Calculated properties

HSE06 ΔSCF on r2SCAN+rVV10 geometries gives a Si atom (bonded to N and 3 C) of intact adsorbed SiMe3(NMe2) on bare zinc-blende ZnS(110) (coverage 0.82 per nm²) (remark: its lab check passed, but had no case like this) a Si 2p3/2 binding energy (referenced to the vacuum level of the adsorbate-free surface, calibrated to one measured line) of 106.35 eV.

PBEsol ΔSCF on r2SCAN+rVV10 geometries gives a surface Si atom (bonded to Cl and 2 Si, and to O of the adsorbate; 1.9 Å below the adsorbate-free surface's top heavy atom; one of 2 alike) beside reacted SOCl2 (split into Cl2S (with no bond to the surface) and O (on Si)) on 2×1-reconstructed Si(100) slab with both atoms of every dimer singly Cl-terminated (coverage 0.85 per nm²) (remark: its lab check passed, but had no case like this; other products may be lower) a Si 2p3/2 binding energy (referenced to the vacuum level of the adsorbate-free surface, calibrated to one measured line) of 106.49 eV and a Si 2p3/2 binding energy shift relative to the substrate peak of 1.49 eV.